First-principles data

[rSCAN] Hg5S3Se2 (space group R-3m) (remark: doubtful): electronic DOS in a window of about ±0.2 eV centered on the Fermi energy = 0.315 states/eV per atom